{"formula": "VMo2TaS8", "sg": "Pmm2", "xc": "PBEsol+DMFT", "highest long-lived on-site d-electron moment in the paramagnetic (PM) phase [Bohr magnetons]": 0.273, "instantaneous d-shell moment (maximum over sites) [Bohr magnetons]": 1.796, "quasi-particle mass in units of the bare band mass": 1.157}
{"formula": "B1 Mo2 P1", "sg": "No. 194", "xc": "PBEsol+DMFT", "highest long-lived on-site d-electron moment in the paramagnetic (PM) phase [Bohr magnetons]": 0.086, "instantaneous d-shell moment (maximum over sites) [Bohr magnetons]": 1.724, "quasi-particle mass in units of the bare band mass": 1.096}
{"formula": "Bi1 Ni6 Sb1", "sg": "No. 65", "xc": "PBEsol+DMFT", "highest long-lived on-site d-electron moment in the paramagnetic (PM) phase [Bohr magnetons]": 0.117, "instantaneous d-shell moment (maximum over sites) [Bohr magnetons]": 0.966, "quasi-particle mass in units of the bare band mass": 1.512}
{"formula": "Co1 Cu1 Ni1", "sg": "No. 107", "xc": "PBEsol+DMFT", "highest long-lived on-site d-electron moment in the paramagnetic (PM) phase [Bohr magnetons]": 1.154, "instantaneous d-shell moment (maximum over sites) [Bohr magnetons]": 1.694, "quasi-particle mass in units of the bare band mass": 2.793}
{"formula": "B2 TiCo", "case": "+3% biaxial strain in the (110) plane", "xc": "PBEsol+DMFT", "highest long-lived on-site d-electron moment in the paramagnetic (PM) phase [Bohr magnetons]": 0.513, "instantaneous d-shell moment (maximum over sites) [Bohr magnetons]": 1.627, "quasi-particle mass in units of the bare band mass": 1.747}
{"formula": "Ni1 Sn1", "sg": "No. 59", "xc": "PBEsol+DMFT", "highest long-lived on-site d-electron moment in the paramagnetic (PM) phase [Bohr magnetons]": 0.038, "instantaneous d-shell moment (maximum over sites) [Bohr magnetons]": 0.944, "quasi-particle mass in units of the bare band mass": 1.190}
{"formula": "L12 Co3Pt", "xc": "PBEsol+DMFT", "highest long-lived on-site d-electron moment in the paramagnetic (PM) phase [Bohr magnetons]": 0.904, "instantaneous d-shell moment (maximum over sites) [Bohr magnetons]": 1.670, "quasi-particle mass in units of the bare band mass": 2.374}
{"formula": "hexagonal InFeO3", "sg": "P63/mmc", "case": "at 3 GPa", "xc": "PBEsol+DMFT", "remark": "not the ground state", "highest long-lived on-site d-electron moment in the paramagnetic (PM) phase [Bohr magnetons]": 4.671, "instantaneous d-shell moment (maximum over sites) [Bohr magnetons]": 4.701}
{"formula": "Ru", "case": "+3% uniaxial strain along [11-20]", "xc": "PBEsol+DMFT", "highest long-lived on-site d-electron moment in the paramagnetic (PM) phase [Bohr magnetons]": 0.068, "instantaneous d-shell moment (maximum over sites) [Bohr magnetons]": 1.589, "quasi-particle mass in units of the bare band mass": 1.189}
{"formula": "Mo4 V1", "sg": "No. 166", "xc": "PBEsol+DMFT", "highest long-lived on-site d-electron moment in the paramagnetic (PM) phase [Bohr magnetons]": 0.126, "instantaneous d-shell moment (maximum over sites) [Bohr magnetons]": 1.831, "quasi-particle mass in units of the bare band mass": 1.139}
{"formula": "Hf1 Nb1 Si4 W2", "sg": "No. 25", "xc": "PBEsol+DMFT", "highest long-lived on-site d-electron moment in the paramagnetic (PM) phase [Bohr magnetons]": 0.089, "instantaneous d-shell moment (maximum over sites) [Bohr magnetons]": 1.719, "quasi-particle mass in units of the bare band mass": 1.027}
{"formula": "Ni1 P1 Rh1", "sg": "No. 216", "xc": "PBEsol+DMFT", "highest long-lived on-site d-electron moment in the paramagnetic (PM) phase [Bohr magnetons]": 0.058, "instantaneous d-shell moment (maximum over sites) [Bohr magnetons]": 1.201, "quasi-particle mass in units of the bare band mass": 1.188}
{"formula": "half-Heusler TiPtGe", "sg": "No. 216", "case": "-1.6% biaxial strain in the (001) plane", "xc": "PBEsol+DMFT", "highest long-lived on-site d-electron moment in the paramagnetic (PM) phase [Bohr magnetons]": 0.021, "instantaneous d-shell moment (maximum over sites) [Bohr magnetons]": 1.574}
{"formula": "La1 Ni1 Si2", "sg": "No. 166", "case": "on the lattice of SrNiSi2", "xc": "PBEsol+DMFT", "highest long-lived on-site d-electron moment in the paramagnetic (PM) phase [Bohr magnetons]": 0.027, "instantaneous d-shell moment (maximum over sites) [Bohr magnetons]": 0.961, "quasi-particle mass in units of the bare band mass": 1.043}
{"formula": "In3 Ni2 Sn1", "sg": "No. 42", "xc": "PBEsol+DMFT", "highest long-lived on-site d-electron moment in the paramagnetic (PM) phase [Bohr magnetons]": 0.044, "instantaneous d-shell moment (maximum over sites) [Bohr magnetons]": 0.961, "quasi-particle mass in units of the bare band mass": 1.158}
{"formula": "MoIrGe", "sg": "F-43m", "xc": "PBEsol+DMFT", "highest long-lived on-site d-electron moment in the paramagnetic (PM) phase [Bohr magnetons]": 0.250, "instantaneous d-shell moment (maximum over sites) [Bohr magnetons]": 1.812, "quasi-particle mass in units of the bare band mass": 1.173}